Computed values

formula & space group & system & method & remark & result \\
\hline
tetragonal (P42/nmc) Hf0.5Zr0.5O2 with In on 18.8% of the cation sites and compensating vacancies on 4.69% of the O sites & - & stress-free, one quasi-random Hf13Zr13In6O61 cell & r²SCAN+rVV10 & the tetragonal cell is distorted, and is tetragonal only on average; nearer to cubic than to tetragonal & effective CN of O 3.5; mean bond length of oxygen atoms 2.155 Å \\
Cu2O(100) model of the Cu native oxide, with 5.6 bridging OH sites per nm² & - & tricarbonyl(trimethylenemethane)ruthenium adsorbed on a full inhibitor layer of ethanol (bound by EtOH + OH* → C2H5O* + H2O; 5.6 per nm²), surface cell area 1.43 nm², p = 10 Pa & transition-state theory on r²SCAN+rVV10 & not checked against measurements; with estimated vibrations & lg θeq for molecular adsorption at 250 °C, with no reactions considered -10.7 \\
gaseous Sn(NEtMe)3 & - & name: tris(ethylmethylamido)tin & ωB97M-V//ωB97X-D3(BJ) & not checked against measurements & vertical IP 6.67 eV; vertical EA 1.50 eV; adiabatic electron affinity 2.35 eV; vertical photodetachment energy of the anion 2.76 eV \\
ZrSiO4 & I41/amd & As on O's site & r²SCAN & - & QTAIM charge of the As atom with the defect in the +5 charge state 1.76 e; QTAIM charge of the As atom with the defect in the +3 charge state 0.59 e; QTAIM charge of the As atom with the defect in the +1 charge state -0.47 e; QTAIM charge of the As atom with the defect in the 0 charge state -0.99 e; QTAIM charge of the As atom with the defect in the -1 charge state -1.46 e \\
β-Ga2O3 & C2/m & Cr on Ga's site, charge +2, spin 1/2, on the Ga site with 4 O at a mean 1.84 Å, about Cs symmetry, nucleus: Ga with 6 O at 1.91 to 2.13 Å, 3.44 Å from the atom with the most spin, mean of 2 alike & DD-PBE0 on HSE06 geometries & - & nuclear quadrupole coupling constant (NQCC) of gallium-69 19.1 MHz; atomic spin population (Voronoi partitioning) 0.004 electrons \\
hexagonal GaN & - & Sb on the Ga site, defect charge +2, conc. 1E20 cm-3, w/o free-carrier scattering, directional avg. & PBEsol (partly with r²SCAN force constants) + T-matrix and Boltzmann transport & the same calculation in r2SCAN missed its lab check on dopants that give free carriers & lattice thermal conductivity at room temperature with defect scattering from the mass difference only 155 W/mK \\
Ge(100)-(2×1), with one H on each dimer atom & - & etch step (*Ge)2(*GeH)GeF + HF(g) + H2O(g) → (*Ge)(*GeH)GeF2 + *GeH + H2O(g) (HF breaking the Ge-Ge back bond, with H2O as the proton's relay), 1.28 nm² cell & r²SCAN+rVV10 & - & r(Ge–F) (newly formed bond, product) 1.75 Å; r(Ge–H) (newly formed bond, product) 1.54 Å \\
H interstitial in amorphous In-Ga-Zn-O (In:Ga:Zn = 10:1:1) & - & 177-atom cell, configuration 4, Fermi energy at the conduction band edge, ½H2 reference & DD-PBE0 & a learned potential made the glass; not checked against measurements & E_form (q = +1, most stable site) -1.23 eV; formation energy at the energetically preferred site for net charge -1, taking only the hydride form for the -1 state 0.38 eV; formation energy E_f at the most favorable site for OH with two neighboring trapped electrons at charge -1 -0.03 eV \\
amorphous InGaO_x (In/Ga = 1/1) & - & In atom (with a share of the trapped electrons; neighbours O at 2.07, 2.17, 2.26 and 2.37 Å; nearest metal Ga at 2.65 Å; 1.45 Å from the defect) at an O vacancy (charge 0; the missing O was bonded to 1 In and 3 Ga; nearest metals In at 1.5 Å, Ga at 1.6 Å, Ga at 2.7 Å, Ga at 2.7 Å and Ga at 3.1 Å) & HSE06 on r²SCAN geometries & such values missed their lab check, which had only other elements; a learned potential made the glass; includes a lasting rearrangement of the glass & ¹¹⁵In quadrupolar coupling constant C_Q -432 MHz; EFG asymmetry parameter η 0.72 \\
a shorted capacitor of polar (Pca21) Hf0.5Zr0.5O2 (001) between IrAl(110) electrodes & - & 8 cation planes thick, ordered alloy, CsCl-type IrAl strained to fit the film, abrupt single-domain model, polarization counted from cubic fluorite, planes counted from the interface that the polarization points away from & r²SCAN+rVV10 & not checked against measurements & mean QTAIM charge of the cations in cation plane 7 2.67 e; mean QTAIM charge of the cations in cation plane 8 2.44 e \\
tetragonal TlPt5As & P4/mmm, tetragonal & r²SCAN geometry & r²SCAN + SOC & - & product of bulk resistivity and electron mean free path for current along a, with constant mean free path 51.1 ×10⁻¹⁶ Ω m²; ρ₀λ product along c (constant mean free path approximation) 29.6 ×10⁻¹⁶ Ω m²; ρ·λ (constant-MFP model, with ρ taken as 3/Tr σ) 41.1 ×10⁻¹⁶ Ω m² \\
reaction GeH3(g) + e⁻ → GeH2⁺(g, loosely bound complex) + H⁻(g) + e⁻ & - & - & r²SCAN-D4//ωB97X-D3(BJ) & not checked against measurements & thermochemical threshold at 0 K 10.83 eV \\
α-cristobalite SiO2(101) surface with 4.9 single silanol groups per nm² & - & surface O atom (bonded to Si, and to Zr of the adsorbate; 0.3 Å below the adsorbate-free surface's top heavy atom) beside reacted Zr(NMe2)4 (turned into C8H26N4Zr (with H2 from the slab, on O)), θ = 0.61 nm⁻² & r²SCAN on r²SCAN+rVV10 geometries & other products may be lower & Bader charge on O in the ground state -1.48 e; Bader charge of O with the core hole (hole charge included) -0.85 e \\
amorphous Al2O3 on amorphous InGaZn4O7 & - & Zn atom (bonded to 4 O at 1.88 to 2.13 Å; 0.3 Å into the amorphous InGaZn4O7 from the interface) in a stack & HSE06 ΔSCF & atoms' shifts narrowly missed their lab check; one small model of the interface & Zn 2p XPS peak shift towards higher binding energy from the average position inside the amorphous InGaZn4O7 0.11 eV \\
cubic AlRu & Pm-3m, cubic & under [100] uniaxial tensile stress & r²SCAN & - & σ_true at 15% tensile strain 25.6 GPa; σ_true at 16.4% tensile strain 26.5 GPa; σ_true at 17.5% tensile strain 25.9 GPa; σ_true at 18.1% tensile strain 25.2 GPa; σ_true at 18.8% tensile strain 24.3 GPa; σ_true at 20% tensile strain 22.8 GPa \\
surface reaction CH3CH2C(O)CHCHCHCH_ads → CH3CHC(O)CHCHCHCH_ads + H_ads on single-crystal Rh(111) & - & - & optB88-vdW//rev-vdW-DF2 & the same calculation in rev-vdW-DF2 missed its lab check & barrier height from the adsorbed reactant to the transition state 0.45 eV \\
NH adsorbed on bare Ir(111) & - & coverage 0.98 per nm², intact & r²SCAN+rVV10 & - & surface deformation energy 0.26 eV; deformation energy of the adsorbate 0.02 eV; interaction energy (E_int) of the distorted fragments, adsorbate and surface -4.87 eV; nonlocal dispersion contribution to the adsorption energy -0.16 eV; change in zero-point vibrational energy on adsorption 0.20 eV; largest harmonic wavenumber of the adsorbed species 3490 cm-1 \\
gaseous BMe3(NMe3) & - & name: trimethyl(trimethylamine)boron & r²SCAN-D4//ωB97X-D3(BJ) & not checked against measurements & vertical IP 8.95 eV; IP_ad 7.88 eV \\
benzene adsorbed on amorphous Si3N4 with 4.3 NH2 and 4.3 NH per nm² & - & not dissociated, surface concentration 0.86E14 cm-2 & r²SCAN+rVV10 & one small patch, and a learned potential made the glass; the surface is metastable, as it has a lower form & adsorbate charge state from Bader charge analysis (net charge, electron gain negative) -0.01 e; vacuum level shift upon adsorption 0.08 eV \\
reaction WH2Cl4(g) + e⁻ → WH2Cl3(g) + Cl⁻(g) & - & - & ωB97M-V//ωB97X-D3(BJ) & not checked against measurements; a structure keeps a stray imaginary mode & thermochemical threshold at 0 K -1.03 eV \\
an adatom of Sb on free-standing monolayer 2H-MoS2 & - & - & HSE & such sites, shapes and spins missed their lab check & Δz of Sb above the outermost atomic plane (q = 0) 3.48 Å; Bader charge of the Sb atom in charge state 0 0.04 e; total spin magnetization for charge state -1 0.0 Bohr magnetons; shortest Sb–S interatomic distance at charge -1 2.31 Å; Δz of Sb above the outermost atomic plane (q = -1) 2.34 Å; Bader charge of the Sb atom in charge state -1 0.07 e \\
gas-phase dissociative electron attachment e⁻ + Mg(allyl)2 → Mg(allyl)⁻ + allyl & - & - & r²SCAN-D4//ωB97X-D3(BJ) & not checked against measurements & thermochemical threshold at 0 K 1.18 eV \\
a-InGaZnO (In:Ga:Zn = 4:2:3) & - & O atom (bonded to 2 In and 1 Zn; 1.76 Å from the defect) at interstitial H (charge -1; as a hydroxyl; nearest metals Zn at 2.5 Å, Zn at 2.5 Å, In at 2.6 Å, In at 2.9 Å and In at 3.0 Å) & HSE06 on r²SCAN geometries & such values missed their lab check; a learned potential made the glass; it may ionize in a larger cell; metals trap two of the electrons, and in HSE06 such forms are almost never as stable as charge +1 & C_Q (e²qQ/h) of ¹⁷O 3.44 MHz \\
aqueous conversion of [Sc(NH3)(H2O)7]³⁺ (square antiprismatic, singlet) to [Sc(NH3)(H2O)5]³⁺ (octahedral, singlet) & - & stoichiometry completed with H₂O(l) & ωB97M-V/SMD//B3LYP-D4 with no outer waters & not checked against measurements & standard Gibbs energy difference (products − reactants) at 25 °C -7.4 kJ/mol \\
clean TiC(100) surface with an adsorbed Ti_4 cluster & - & lowest-energy structure found, unreacted with the surface & RPBE & the same calculation in r2SCAN+rVV10 missed its lab check; rests on an intact structure that is metastable against reacting with the surface; the program warned about an electronic state & single-atom removal energy, referenced to an isolated adatom on the surface 0.63 eV \\
orthorhombic TiSi2 & Cmcm, orthorhombic & free-standing 0.46 nm thick (110) film, 8 atomic planes, both surfaces truncated at the Si plane 0.40 Å above the next Si plane & r²SCAN & not checked against measurements & E − E_bulk per atom (0 K, μ of excess atoms set to that of diamond-cubic Si) 0.714 eV atom⁻¹; excess energy normalized by nominal surface area (T = 0 K, extra atoms referred to diamond-phase Si) 1.84 J/m² \\
the reaction CH3NC(CH3)NCH2O* → CH3NC(CH3)NCHO* + H* on Cu(111) & - & - & optB88-vdW//rev-vdW-DF2 & not checked against measurements & surface reaction energy ΔE, each adsorbate in its own cell -0.32 eV \\
reaction [Ti(OH)4(H2O)2] + NO3⁻ + H⁺ ⇌ [TiO(NO3)(OH)(H2O)3] + H2O in aqueous solution & - & ligand, in any protonation state: nitrate & ωB97M-V/C-PCM//B3LYP-D4 with no outer waters and a literature proton hydration energy & not checked against measurements, and ωB97M-V/SMD's mean absolute error on binding constants is 8.1 log units & log10(Keq) at T = 25 °C 1.0 \\
surface reaction NbF2_ads + H_ads → NbF_ads + HF_ads on Si-terminated NbSi2(10-12) & - & - & rev-vdW-DF2 & this method missed its lab check; the surface itself rearranges; the saddle is only one stage's, and another may be higher; DFT didn't follow the whole path; the saddle is mainly another motion than the bond's breaking & E_act vs. separately adsorbed reactants 1.39 eV \\
bixbyite In2O3 & Ia-3, cubic & vacant In site, In sublattice position coordinated by 6 O atoms, mean separation 2.19 Å, total spin magnetization 0 μB (charge state -1), 1 μB (charge state -2), metastable state of the -1 defect & r²SCAN & one charge is never the lowest (negative U); a lower electronic state was found; less sure for a partly filled level; the host also self-traps holes; from an extrapolated curve; such barriers missed their lab check, and real ones can be far lower & Eb,p (classical, CC diagram, q = -2 before capture) 0.01 eV \\
Mo(110) surface with a 1/2 ML (2×1) oxygen overlayer in threefold sites & - & O atom (in CH3O3S; bonded to S; accepting an H bond from O) of reacted MeSO3H (split into CH3O3S (on Mo) and H (on O)), θ = 0.89 nm⁻² & PBEsol ΔSCF on r²SCAN+rVV10 geometries & not checked against measurements; other products may be lower & core-level O 1s binding-energy shift (relative to O bonded to S in gaseous MeSO3H, after adding the adsorbate-free surface's work function) -0.91 eV \\
diamond cubic Si & - & substitutional Al atom, q = -1, no scattering by free electrons or holes & r²SCAN + T-matrix and Boltzmann transport & this method missed its lab check on dopants that give free carriers & defect concentration at which κ_latt(300 K) is 10% below its defect-free value 4.7e+19 cm^-3 \\